{"formula": "ScGa5N6", "sg": "Cm", "xc": "GGA-PBEsol", "⟨d_NN⟩ (Sc site, 4-fold coordination) [Å]": 2.064}